DFT-PBEsol predicts that ZnWO4 in P2/c (-2.4% uniaxial strain along [001]) has a calculated E_gap of 2.78 eV. DFT (LDA) predicts that Sr2SeH2 in P-3m1 has a frequency of the lowest Γ-point optical mode (negative values denote imaginary frequencies) of 102.2 cm^-1. PET-OMat-S (machine-learned potential) predicts that HfZrAg in I4mm (remark: without LO-TO splitting) has a maximum zone-center phonon frequency (no LO-TO splitting) of 180 cm^-1. hybrid DFT (HSE06) gives SrLa2SnO6 in R-3, rhombohedral (under uniaxial strain of -4.5% in the [11-20] direction) a calculated E_gap of 5.41 eV. GFN1-xTB (tight binding) predicts that GeSi5 in I-4m2, tetragonal (under uniaxial strain of -2.4% in the [001] direction) has a calculated E_gap of 0.33 eV. DFT-PBEsol predicts that TiMo3 in P4/mmm has a θ_D from the mean sound velocity of 432.1 K. PBEsol+D3 gives Ba3Sb2O8 in R-3m (+1.2% biaxial strain in the (0001) plane) a calculated direct gap E_g,dir of 2.731 eV. hybrid DFT (HSE06) predicts that antiperovskite Sc3InN (under uniaxial strain of -2.4% in the [110] direction) has a frequency of the lowest Γ-point optical mode (negative values denote imaginary frequencies) of 153.9 cm^-1. GFN1-xTB (tight binding) gives SnSi5 in I-4m2 (+3% uniaxial strain along [001]) a cell volume per atom of 23.6 Å³ per atom. DFT-PBEsol gives In2AlP2As in Cm, monoclinic a B_0 of 69 GPa. SevenNet-0 (machine-learned potential) gives VB in Pnma, orthorhombic (in the unit cell of MnB) (remark: without LO-TO splitting) a maximum zone-center phonon frequency (no LO-TO splitting) of 889 cm^-1. DFT-PBEsol predicts that RbIrF6 in R-3m, rhombohedral has an isotropic shear modulus μ (Hill approximation) of 6.36 GPa, a modulus of elasticity (Hill average) of 16.68 GPa, an elastic constant C11 of 26.93 GPa, an elastic constant C12 of 12.37 GPa, an elastic constant C13 of 6.68 GPa and an elastic constant C33 of 27.60 GPa. PET-MAD-S 1.6+D3(BJ) (machine-learned potential) predicts that Ca2ClFAt2 in P-4m2 has a frequency of the highest optical mode at Γ in the computed cell of 290.4 cm^-1. DFT-PBEsol predicts that Mg2BN2I in C2/c, monoclinic has a transverse wave speed c_T in a polycrystalline solid of 3.018 km s⁻¹ and a θ_D from the mean sound velocity of 395.8 K. HISS+SOC predicts that Cs2Li2Cd2Se3S in C2, monoclinic has a calculated E_gap of 3.04 eV. HISS predicts that CaFeOS in P2_1, monoclinic (ε_biax = +2.4% in the (100) plane, all other strains zero) has a maximum atom-resolved spin moment of 3.398 μB, a strain-induced change in total energy of 11.04 meV per atom and a mean in-plane stress (negative in compression) of 3.939 GPa.